| Formula | Space group | Functional | Remark | Formation enthalpy [eV atom⁻¹] |
|---|---|---|---|---|
| tetragonal LaRuGe₃ | I4mm | PBEsol | - | -0.67 |
| SrLuAgSe3 | Cmcm | r2SCAN+D3(BJ)-ATM | - | -1.71 |
| monoclinic InGeS₃ | C2/m | r2SCAN+D3(BJ) | - | -0.56 |
| Hf3WO8 | Immm | BLYP | doubtful: it includes the strain energy of another functional's geometry | -3.18 |
| Ti4SiGe3Te4 | I-42m | PBEsol | - | -0.65 |
| rhombohedral In₇P₂AsSb₄ | R3m | mBEEF | doubtful: it includes the strain energy of another functional's geometry | -0.20 |
| triclinic In₂Ga₄As₃NSb₂ | P1 | r2SCAN | - | -0.26 |
| hexagonal TaMoC₂ | P-6 | PBEsol | - | -0.02 |
| tetragonal Ni₂AuCu | P4/mmm | LDA | doubtful: it includes the strain energy of another functional's geometry | 0.08 |
| rhombohedral Cd₃Hg₂SeTe₄ | R3m | SevenNet-0 (machine-learned potential) | - | -0.38 |
| monoclinic Rb₄NbO₄ | C2/m | PBEsol | - | -1.64 |
| orthorhombic HfZr₃N₄ | Pmmm | PBEsol | - | -1.97 |
| trigonal PtTa₂S₃Se₃ | P3m1 | LDA | doubtful: it includes the strain energy of another functional's geometry | -0.79 |
| rhombohedral Sb₃Te₂ | R-3m | RPA@r2SCAN | - | -0.02 |
| monoclinic Mg₂Hg₂RhNi | C2 | LDA | - | -0.24 |
| orthorhombic MnInSn | Pmmm | r2SCAN | - | 0.03 |
| monoclinic Ta₂Nb₄AsP₅ | Cm | HSE06 | doubtful: it includes the strain energy of another functional's geometry | -1.10 |
| orthorhombic NaLi₂Sb | Amm2 | r2SCAN | - | -0.60 |
| cubic Fe₂AlGe | Fm-3m | LDA | - | -0.37 |
| cubic PdAg₃ | Pm-3m | LDA | - | -0.05 |
| cubic NiCuGaAl | F-43m | GAM | - | -0.44 |
| orthorhombic ScTi₂Nb₃Mo₃Ga₃ | Cmm2 | HSE06 | - | -0.35 |
| hexagonal Ti₂WCu₆ | P6/mmm | optB88-vdW | doubtful: it includes the strain energy of another functional's geometry | 0.01 |
| TaNb3W2Mo2 | I4mm | PBEsol | - | -0.10 |